Relaxed structures from a DFT study of these cases:
- an O vacancy with added 2 F near the interface of amorphous HfO2 on amorphous Al2O3
- an O vacancy near the interface of amorphous HfO2 on amorphous Al2O3

They can include metastable forms and reference structures, such as a clean host or a free molecule. Learned potentials proposed many of the starting structures, and made any amorphous part.

A periodic cell (Al52F2Hf40O157, charge +2), relaxed in r2SCAN:
251
Lattice="11 0 0 0 11 0 0 0 23.3476" pbc="T T T"
O 0.764 4.49 0.149
Al 3.331 7.147 0.067
Hf 0.07 6.525 0.269
Hf 1.215 9.467 0.325
Hf 4.704 2.231 0.443
O 9.68 3.064 0.503
O 2.45 0.124 0.583
O 3.781 5.433 0.567
O 7.101 7.237 0.643
Hf 8.182 1.822 0.818
Hf 8.058 8.923 1.083
Hf 4.496 9.976 1.062
O 1.77 7.603 1.227
O 10.03 8.187 1.15
O 4.416 7.81 1.406
O 8.595 10.958 1.487
O 7.492 4.958 1.595
O 0.978 1.886 1.683
Hf 5.394 5.776 1.845
O 6.316 9.804 1.83
O 4.422 1.069 2.031
O 5.076 3.7 1.967
O 10.198 5.591 2.026
Hf 0.057 3.712 2.11
O 0.853 9.894 2.325
O 7.074 1.738 2.641
Hf 2.321 0.668 2.769
O 3.438 9.864 2.838
O 1.688 4.362 2.944
Hf 10.645 8.398 3.119
Hf 2.894 7.922 3.166
O 8.448 9.022 3.179
Hf 8.477 5.242 3.325
O 3.929 6.223 3.369
Hf 7.383 10.861 3.376
O 9.54 3.42 3.494
O 6.617 6.422 3.519
Hf 5.297 2.552 3.65
O 1.128 7.222 3.695
O 3.464 1.793 4.124
O 9.425 6.96 4.156
O 7.102 3.952 4.365
O 8.974 0.539 4.484
O 1.261 0.777 4.475
Hf 2.628 4.97 4.51
O 4.54 4.153 4.591
O 6.33 9.69 4.712
Hf 7.492 7.913 4.756
Hf 8.402 2.49 5.038
O 10.78 9.149 4.974
O 6.472 1.508 5.175
O 3.176 8.152 5.281
Hf 10.723 0.07 5.484
O 1.832 3.406 5.501
Hf 5.79 5.499 5.553
O 7.797 6.026 5.744
O 1.358 5.974 5.89
O 5.756 7.51 5.867
O 10.034 4.965 6
Hf 10.551 7.119 6.006
Hf 4.69 9.246 6.037
O 4.192 0.198 6.069
Hf 2.635 1.57 6.073
O 10.295 2.054 6.201
O 8.632 8.606 6.227
O 3.889 5.529 6.634
O 4.284 2.732 6.873
O 8.085 3.086 6.926
Hf 0.585 4.066 6.938
O 1.46 10.966 6.859
Hf 5.679 1.199 7.195
Hf 2.628 7.019 7.28
O 0.905 8.202 7.261
O 9.936 10.583 7.409
O 6.302 4.962 7.474
Hf 8.428 5.057 7.452
O 7.701 0.696 7.649
Hf 7.961 9.652 7.743
O 5.872 10.041 7.689
O 1.624 2.424 7.812
O 9.815 6.723 7.828
O 3.689 8.69 7.88
Hf 9.396 1.725 8.076
Hf 4.649 4.141 8.295
O 1.462 5.437 8.257
Hf 0.707 9.943 8.319
O 10.063 3.77 8.396
F 7.576 7.658 8.431
O 3.861 0.775 8.669
O 5.864 2.516 8.826
O 3.82 6.151 9.304
O 0.046 0.805 9.37
Hf 4.321 9.943 9.421
O 8.336 5.403 9.531
Hf 2.19 1.694 9.613
O 3.138 3.638 9.623
O 8.795 9.515 9.58
Hf 9.259 7.218 9.766
O 2.135 10.323 9.825
O 1.553 7.575 9.949
O 8.872 2.135 10
O 0.26 8.309 9.961
O 5.903 8.526 10.048
Hf 1.967 5.283 10.096
O 5.888 0.012 10.432
O 0.809 3.699 10.474
Hf 9.558 4.011 10.508
Hf 5.558 2.044 10.78
Hf 4.819 7.113 10.79
O 5.512 4.126 10.853
O 10.533 5.969 10.925
O 3.659 8.721 11.14
Hf 7.367 9.717 11.105
O 3.697 1.588 11.214
Hf 10.192 0.879 11.288
O 8.39 7.86 11.462
O 1.285 1.443 11.618
Hf 1.601 9.044 11.561
O 8.263 0.364 11.828
O 8.256 4.413 12.049
F 3.162 6.06 11.963
O 10.199 2.743 12.109
Al 6.529 4.71 12.115
O 6.222 6.49 12.076
O 10.953 10.118 12.098
Al 0.913 3.196 12.205
O 6.445 2.161 12.644
Al 2.767 1.267 12.723
Al 10.762 6.265 12.697
O 1.148 7.447 12.838
O 0.76 4.825 13.023
Al 7.559 7.357 12.991
O 6.931 9.132 13.005
O 2.151 10.441 13.182
Al 8.118 1.405 13.338
O 2.279 2.942 13.355
O 9.122 6.33 13.521
O 4.242 0.669 13.626
O 9.838 0.776 13.682
Al 2.704 6.674 13.716
O 6.602 4.617 13.896
Al 0.315 10.716 13.902
Al 8.392 4.573 14
O 3.538 8.236 13.974
Al 5.612 1.612 14.147
O 8.645 2.842 14.309
Al 3.616 10.053 14.283
O 4.353 5.899 14.381
O 7.004 0.541 14.502
Al 1.551 4.099 14.68
O 6.785 7.306 14.729
Al 6.86 9.777 14.665
O 0.896 1.22 14.871
Al 10.234 2.145 14.921
Al 4.933 7.566 14.989
Al 5.363 4.649 15.126
O 1.944 5.853 15.11
O 5.198 9.515 15.249
O 10.845 9.645 15.212
O 10.846 3.854 15.291
O 5.19 2.841 15.363
O 8.233 9.208 15.622
O 8.439 5.228 15.791
O 3.068 10.809 15.782
Al 8.214 7.329 15.912
O 2.401 3.208 16.002
Al 2.203 1.352 16.057
O 9.99 7.099 16.206
O 9.664 1.227 16.326
Al 10.246 5.2 16.44
Al 9.331 10.429 16.378
Al 0.073 8.465 16.515
O 4.353 7.347 16.644
O 5.845 4.91 16.867
Al 2.254 6.255 16.858
Al 4.347 10.32 17.023
Al 5.504 2.419 17.135
O 1.641 7.929 17.17
O 5.298 0.747 17.286
O 7.247 2.859 17.33
Al 7.64 4.665 17.319
O 0.712 5.511 17.378
O 7.373 7.172 17.493
Al 8.512 1.669 17.562
O 10.364 9.703 17.64
O 8.023 10.985 17.612
O 2.494 1.55 17.761
Al 2.549 3.39 17.803
Al 5.628 7.625 17.813
O 9.576 4.365 17.92
O 3.2 5.186 17.914
O 5.55 9.35 18.016
O 2.975 10.07 18.218
O 4.42 3.174 18.412
Al 4.917 4.985 18.464
Al 2.13 8.66 18.716
Al 6.902 10.242 18.713
O 1.172 3.549 18.96
O 9.121 2.053 19.139
Al 0.151 5.052 19.056
O 7.612 5.12 19.065
O 5.332 6.591 19.183
Al 10.705 10.376 19.25
Al 2.699 0.506 19.271
Al 8.027 6.958 19.278
O 9.752 6.848 19.516
O 7.687 8.849 19.51
O 0.87 0.63 19.566
Al 8.812 3.834 19.588
O 0.682 8.981 19.692
O 1.133 6.241 20.002
O 3.068 7.912 19.974
O 6.714 0.425 20.101
Al 1.013 2.305 20.206
O 2.767 1.996 20.294
O 5.369 4.433 20.287
Al 3.996 3.209 20.41
O 9.46 10.782 20.403
Al 8.273 1.278 20.545
O 10.263 4.222 20.546
Al 0.02 7.546 20.478
O 3.779 10.637 20.569
Al 2.704 6.303 20.819
O 7.85 3.043 20.888
Al 5.737 6.09 21
O 7.29 6.967 21.017
O 3.003 4.524 21.159
Al 7.276 8.709 21.215
Al 3.999 8.878 21.169
Al 5.298 0.281 21.273
O 5.077 2.23 21.455
O 5.69 9.363 21.517
Al 6.394 3.483 21.671
O 4.341 6.96 21.75
O 0.495 2.405 21.917
Al 9.566 10.626 22.148
O 0.111 8.084 22.195
O 8.491 1.002 22.327
Al 10.388 3.86 22.341
O 6.397 5.092 22.439
O 8.412 9.298 22.447
O 1.962 6.341 22.477
O 9.463 5.543 22.735
O 3.149 8.953 22.821
Al 2.529 4.543 22.931
O 0.118 10.951 22.884
O 5.171 0.336 23.062
Al 1.356 1.519 23.286
O 6.629 2.703 23.325
O 2.837 2.771 23.262
Al 7.792 5.727 23.332

A periodic cell (Al52F2Hf40O157, charge +1, net moment 1 μB), relaxed in r2SCAN:
251
Lattice="11 0 0 0 11 0 0 0 23.3476" pbc="T T T"
Al 7.78 5.734 0.008
Al 3.297 7.178 0.046
O 0.744 4.521 0.165
Hf 0.037 6.553 0.316
Hf 1.195 9.507 0.302
Hf 4.689 2.277 0.435
O 2.435 0.165 0.54
O 9.649 3.093 0.523
O 3.76 5.465 0.528
O 7.043 7.226 0.666
Hf 8.16 1.834 0.787
Hf 4.466 10.006 1.031
Hf 7.989 8.938 1.056
O 1.749 7.637 1.191
O 9.949 8.18 1.157
O 4.392 7.855 1.358
O 8.582 10.965 1.442
O 7.47 4.952 1.594
O 0.965 1.919 1.662
Hf 5.362 5.815 1.831
O 6.278 9.845 1.806
O 5.059 3.731 1.928
O 4.395 1.111 2.013
O 10.159 5.58 2.015
Hf 0.04 3.729 2.146
O 0.804 9.956 2.273
O 7.036 1.752 2.558
Hf 2.325 0.731 2.755
O 3.391 9.905 2.781
O 1.666 4.388 2.947
Hf 2.833 7.964 3.128
Hf 10.565 8.529 3.113
O 8.383 9.056 3.149
Hf 8.442 5.247 3.334
O 3.858 6.261 3.291
Hf 7.362 10.908 3.371
O 9.539 3.455 3.545
O 6.559 6.415 3.496
Hf 5.305 2.572 3.62
O 1.041 7.344 3.636
O 3.464 1.849 4.119
O 9.387 6.996 4.101
O 7.085 3.933 4.344
O 8.976 0.559 4.438
O 1.262 0.859 4.433
O 4.557 4.176 4.533
Hf 2.664 4.981 4.515
Hf 7.432 7.91 4.693
O 6.298 9.709 4.669
O 10.692 9.225 4.972
O 6.482 1.477 5.082
Hf 8.394 2.49 5.056
O 3.138 8.258 5.197
Hf 10.762 0.152 5.479
O 1.85 3.458 5.544
Hf 5.768 5.485 5.575
O 7.802 6.015 5.682
O 1.315 6.03 5.792
O 5.751 7.53 5.843
O 4.182 0.226 6.018
Hf 10.474 7.173 5.971
Hf 4.687 9.282 5.991
Hf 2.661 1.63 6.107
O 10.087 5.057 6.096
O 10.258 2.073 6.173
O 8.549 8.589 6.177
O 3.84 5.718 6.354
O 1.436 0.03 6.818
O 4.384 2.793 6.941
O 8.101 3.16 6.914
Hf 0.689 4.193 7.02
Hf 2.6 7.088 7.084
Hf 5.64 1.236 7.179
O 0.85 8.226 7.174
O 9.903 10.625 7.388
O 7.726 0.805 7.498
O 6.316 5.021 7.475
Hf 8.45 5.098 7.456
Hf 7.945 9.818 7.553
O 5.894 10.025 7.614
O 1.592 2.449 7.812
O 9.601 6.907 7.785
O 3.678 8.672 7.827
Hf 9.431 1.794 8.077
O 1.617 5.589 8.256
Hf 0.647 9.926 8.306
O 10.118 3.815 8.394
O 3.897 0.744 8.585
Hf 4.983 4.106 8.701
O 6.026 2.342 8.889
O 8.446 9.186 9.322
O 10.981 0.793 9.354
Hf 4.327 9.889 9.392
O 3.244 3.478 9.519
O 8.411 5.465 9.504
O 4.219 5.929 9.473
Hf 2.269 1.649 9.554
O 2.124 10.344 9.682
Hf 9.504 7.299 9.793
O 0.129 8.598 9.86
O 8.879 2.202 9.993
Hf 2.29 5.235 10.12
O 5.758 8.4 10.161
O 5.969 10.918 10.274
O 0.865 3.829 10.489
Hf 9.613 4.069 10.502
O 5.726 3.911 10.743
O 2.309 7.169 10.73
Hf 5.715 1.832 10.84
O 10.525 6.018 10.99
Hf 7.305 9.548 11.008
O 3.806 1.507 11.181
Hf 4.451 7.198 11.179
O 3.66 9.176 11.214
Hf 10.223 0.895 11.285
Hf 1.569 9.009 11.328
O 8.45 7.797 11.411
O 1.361 1.488 11.519
O 8.283 0.267 11.748
F 3.478 5.203 11.866
O 10.257 2.756 12.104
O 8.263 4.391 12.054
Al 6.525 4.679 12.065
O 6.196 6.409 12.077
O 0.001 10.168 12.088
Al 0.962 3.249 12.172
Al 2.798 1.258 12.664
O 6.512 2.027 12.714
Al 10.729 6.269 12.729
Al 7.591 7.254 12.892
O 7.017 9.022 12.927
O 0.89 7.617 12.963
O 0.749 4.853 13.081
O 2.16 10.502 13.224
Al 8.143 1.262 13.336
O 3.878 7.435 13.25
O 2.253 2.901 13.375
O 4.254 0.713 13.627
O 9.091 6.271 13.553
O 9.869 0.745 13.677
O 6.566 4.451 13.873
Al 2.28 7.166 13.925
Al 0.345 10.664 13.885
Al 8.388 4.478 13.959
Al 5.675 1.495 14.204
O 8.645 2.754 14.31
Al 3.571 10.151 14.332
O 7.021 0.368 14.523
Al 1.584 4.149 14.635
O 6.828 7.219 14.649
Al 6.825 9.592 14.572
Al 4.997 7.365 14.704
O 5.081 9.257 14.793
O 0.906 1.168 14.945
Al 10.262 2.101 14.917
O 4.487 5.61 14.864
F 2.501 8.649 14.907
O 1.953 5.928 15.131
O 10.78 9.635 15.227
O 10.874 3.817 15.302
Al 5.59 4.365 15.31
O 5.342 2.602 15.572
O 8.175 9.125 15.638
O 8.42 5.133 15.793
Al 8.237 7.243 15.833
O 3.314 0.024 15.856
O 2.43 3.27 16.014
Al 2.227 1.444 16.057
O 10.006 7.037 16.174
O 9.681 1.195 16.333
Al 10.252 5.146 16.417
O 4.387 7.201 16.43
Al 9.282 10.388 16.353
Al 0.04 8.444 16.52
Al 2.234 6.238 16.885
O 5.906 4.779 17.017
O 1.585 7.886 17.251
Al 4.197 10.462 17.273
Al 5.586 2.348 17.378
Al 7.696 4.691 17.417
O 0.71 5.463 17.373
O 7.384 7.059 17.423
O 7.316 2.832 17.51
O 7.997 0 17.595
Al 8.602 1.647 17.612
O 10.313 9.665 17.649
Al 5.647 7.552 17.665
O 5.442 9.279 17.749
O 5.374 0.675 17.779
O 2.509 1.573 17.786
Al 2.541 3.42 17.822
O 9.57 4.386 17.953
O 3.199 5.207 17.964
O 2.794 10.1 18.269
O 4.382 3.163 18.491
Al 4.906 4.978 18.53
Al 6.695 10.357 18.576
Al 2.023 8.644 18.774
O 1.154 3.555 18.964
Al 0.141 5.049 19.053
O 5.338 6.625 19.113
O 9.225 2.025 19.195
O 7.635 5.146 19.158
Al 10.636 10.373 19.246
Al 2.584 0.546 19.343
Al 7.952 7.009 19.268
O 7.453 8.891 19.372
O 9.67 6.972 19.528
O 0.772 0.666 19.564
Al 8.806 3.821 19.625
O 0.627 9.018 19.763
O 1.069 6.286 19.987
O 3.042 7.921 19.963
O 6.693 0.403 20.13
Al 0.902 2.341 20.225
O 5.303 4.486 20.307
O 2.664 2.012 20.365
Al 3.914 3.222 20.439
O 9.383 10.707 20.4
Al 8.252 1.245 20.535
Al 10.942 7.574 20.52
O 3.752 10.66 20.532
O 10.26 4.231 20.562
O 7.775 3.002 20.816
Al 2.653 6.322 20.812
Al 5.732 6.141 21
O 7.242 7.069 20.997
O 2.93 4.55 21.145
Al 7.213 8.82 21.121
Al 3.963 8.893 21.161
Al 5.262 0.312 21.271
O 5.035 2.257 21.428
O 5.626 9.401 21.537
Al 6.364 3.506 21.639
O 4.312 6.982 21.724
O 0.443 2.435 21.944
O 0.056 8.111 22.226
Al 9.533 10.613 22.152
O 8.506 1.028 22.301
Al 10.372 3.897 22.383
O 6.428 5.12 22.391
O 8.334 9.32 22.42
O 1.922 6.372 22.46
O 9.444 5.566 22.73
O 3.107 8.981 22.784
O 0.096 10.966 22.843
Al 2.492 4.578 22.93
O 5.15 0.382 23.049
O 2.821 2.809 23.244
Al 1.345 1.554 23.276
O 6.613 2.727 23.276

A periodic cell (Al52F2Hf40O157, charge +1, net moment 1 μB), relaxed in r2SCAN:
251
Lattice="11 0 0 0 11 0 0 0 23.3476" pbc="T T T"
Al 3.305 7.172 0.015
O 0.751 4.517 0.155
Hf 0.041 6.548 0.291
Hf 1.203 9.499 0.29
Hf 4.7 2.28 0.434
O 2.443 0.158 0.542
O 9.659 3.088 0.515
O 3.763 5.462 0.518
O 7.061 7.228 0.659
Hf 8.172 1.828 0.778
Hf 8.005 8.937 1.048
Hf 4.477 10.005 1.016
O 9.971 8.185 1.15
O 1.77 7.626 1.158
O 4.397 7.851 1.339
O 8.595 10.968 1.462
O 7.473 4.95 1.577
O 0.973 1.909 1.665
Hf 5.364 5.813 1.82
O 6.29 9.844 1.792
O 5.066 3.737 1.935
O 4.397 1.12 2.017
O 10.159 5.578 2.003
Hf 0.042 3.726 2.133
O 0.833 9.932 2.275
O 7.045 1.757 2.566
Hf 2.332 0.724 2.76
O 3.417 9.906 2.778
O 1.673 4.377 2.93
Hf 2.837 7.964 3.074
Hf 10.576 8.513 3.114
O 8.387 9.047 3.146
Hf 8.443 5.245 3.304
O 3.864 6.267 3.287
Hf 7.388 10.912 3.356
O 9.546 3.459 3.545
O 6.57 6.414 3.49
Hf 5.302 2.575 3.628
O 1.058 7.327 3.579
O 3.46 1.855 4.126
O 9.373 6.985 4.111
O 7.1 3.959 4.358
O 8.971 0.572 4.465
O 1.268 0.847 4.452
O 4.552 4.179 4.546
Hf 2.649 4.99 4.5
Hf 7.412 7.914 4.685
O 6.298 9.729 4.653
O 10.692 9.226 4.964
O 6.478 1.514 5.116
Hf 8.394 2.511 5.074
O 3.103 8.306 5.177
Hf 10.761 0.147 5.5
O 1.843 3.469 5.548
Hf 5.739 5.499 5.599
O 1.248 6.045 5.739
O 7.764 6.066 5.752
O 5.709 7.551 5.807
O 4.183 0.259 6.021
Hf 10.38 7.183 6.005
Hf 4.689 9.32 5.967
Hf 2.646 1.638 6.12
O 10.034 5.067 6.133
O 10.255 2.091 6.199
O 8.537 8.612 6.172
O 3.796 5.769 6.318
O 1.423 0.038 6.853
O 8.079 3.166 6.943
Hf 2.541 7.186 6.943
O 4.392 2.819 6.985
Hf 0.657 4.203 7.001
Hf 5.644 1.263 7.192
O 0.775 8.247 7.181
O 9.891 10.637 7.402
O 6.263 5.03 7.508
Hf 8.402 5.106 7.497
O 7.72 0.814 7.551
Hf 7.939 9.829 7.572
O 5.885 10.035 7.594
O 1.577 2.472 7.823
O 9.539 6.923 7.829
O 3.656 8.684 7.804
Hf 9.43 1.809 8.106
O 1.606 5.632 8.198
O 10.108 3.833 8.423
Hf 0.618 9.934 8.358
O 3.883 0.757 8.571
Hf 4.997 4.069 8.769
O 6.03 2.331 8.951
O 8.446 9.215 9.349
O 10.966 0.801 9.377
Hf 4.303 9.91 9.373
Hf 2.257 1.638 9.549
O 3.216 3.496 9.534
O 8.37 5.468 9.543
O 4.274 5.867 9.64
O 2.115 10.364 9.693
Hf 9.476 7.331 9.832
O 0.132 8.581 9.899
O 8.901 2.216 10.042
Hf 2.286 5.289 10.014
O 5.767 8.425 10.131
O 5.951 10.918 10.266
O 0.853 3.947 10.524
Hf 9.605 4.106 10.533
O 2.355 7.185 10.724
O 5.674 3.87 10.835
Hf 5.708 1.801 10.912
Hf 7.299 9.582 11.035
O 10.446 6.043 11.053
O 3.786 1.506 11.177
Hf 4.493 7.28 11.179
O 3.667 9.227 11.206
Hf 10.211 0.955 11.33
O 8.41 7.82 11.448
Hf 1.576 9.009 11.414
O 1.347 1.546 11.505
O 8.246 0.297 11.777
O 8.245 4.39 12.101
Al 6.51 4.67 12.108
F 3.101 5.247 12.114
O 6.171 6.393 12.073
O 10.968 10.18 12.067
O 10.288 2.844 12.153
Al 0.989 3.322 12.175
Al 2.774 1.239 12.662
O 6.474 2.004 12.792
Al 10.644 6.346 12.775
Al 7.512 7.267 12.92
O 0.946 7.556 12.925
O 6.929 9.023 12.927
O 0.817 4.993 13.149
O 3.804 7.431 13.202
O 2.108 10.514 13.185
Al 2.316 6.415 13.343
Al 8.102 1.238 13.396
O 2.227 2.901 13.393
O 4.216 0.647 13.599
O 9.877 0.775 13.645
O 9.024 6.316 13.598
O 6.551 4.457 13.918
Al 0.333 10.656 13.881
Al 8.367 4.463 13.998
Al 5.618 1.4 14.246
O 8.622 2.737 14.342
Al 3.479 10.079 14.367
O 4.457 5.44 14.544
O 6.993 0.305 14.559
Al 6.76 9.512 14.609
Al 1.614 4.047 14.724
O 6.721 7.219 14.673
Al 4.806 7.344 14.738
O 5.022 9.221 14.835
Al 10.259 2.086 14.919
O 0.905 1.143 14.975
O 2.249 5.765 15.049
F 2.49 8.764 14.971
O 10.721 9.623 15.183
O 10.883 3.796 15.282
Al 5.513 4.294 15.312
O 5.316 2.54 15.591
O 8.158 9.079 15.632
O 8.447 5.125 15.79
Al 8.226 7.21 15.809
O 3.372 0.067 15.861
O 2.475 3.195 16.04
Al 2.227 1.391 16.104
O 10.027 7.027 16.146
O 9.662 1.161 16.31
Al 9.278 10.34 16.345
Al 10.301 5.167 16.405
O 4.268 7.131 16.477
Al 0.102 8.43 16.45
Al 2.45 6.291 16.803
O 5.887 4.778 16.976
O 1.601 7.853 17.236
O 0.835 5.438 17.259
Al 4.215 10.409 17.256
Al 5.598 2.291 17.39
Al 7.687 4.698 17.39
O 7.362 7.02 17.402
O 7.321 2.825 17.478
Al 8.592 1.619 17.593
Al 5.589 7.504 17.623
O 10.36 9.648 17.614
O 8.011 10.964 17.6
O 5.465 9.237 17.74
O 5.395 0.623 17.792
O 2.521 1.554 17.823
Al 2.574 3.404 17.832
O 9.639 4.431 17.951
O 3.235 5.164 17.983
O 2.807 10.079 18.262
O 4.423 3.123 18.504
Al 4.937 4.944 18.536
Al 6.699 10.326 18.575
Al 2.027 8.618 18.749
O 1.18 3.535 18.951
Al 0.208 5.036 18.968
O 7.644 5.12 19.13
O 5.36 6.599 19.109
O 9.22 2.033 19.165
Al 7.933 7.006 19.247
Al 10.654 10.357 19.22
Al 2.598 0.523 19.35
O 7.458 8.877 19.381
O 9.646 6.998 19.521
O 0.781 0.655 19.568
Al 8.844 3.83 19.612
O 0.643 9.007 19.755
O 1.073 6.283 19.94
O 3.056 7.909 19.945
O 6.71 0.398 20.13
Al 0.915 2.334 20.223
O 5.323 4.467 20.312
O 2.676 1.994 20.383
Al 3.93 3.201 20.442
O 9.4 10.712 20.376
Al 8.267 1.247 20.523
O 10.303 4.215 20.547
Al 10.939 7.563 20.492
O 3.776 10.647 20.526
O 7.817 3.013 20.828
Al 2.654 6.309 20.778
Al 5.732 6.129 20.995
O 7.246 7.047 20.999
O 2.942 4.539 21.13
Al 7.223 8.798 21.125
Al 3.976 8.883 21.145
Al 5.282 0.303 21.27
O 5.056 2.247 21.431
O 5.639 9.391 21.549
Al 6.385 3.499 21.634
O 4.318 6.976 21.715
O 0.455 2.42 21.946
Al 9.55 10.603 22.123
O 0.058 8.096 22.207
O 8.518 1.014 22.297
Al 10.383 3.886 22.363
O 6.42 5.112 22.398
O 1.925 6.361 22.43
O 8.351 9.314 22.413
O 9.448 5.556 22.717
O 3.113 8.98 22.766
O 0.102 10.954 22.84
Al 2.498 4.574 22.914
O 5.16 0.385 23.05
O 2.831 2.808 23.243
Al 1.361 1.549 23.276
O 6.627 2.724 23.279
Al 7.784 5.735 23.335
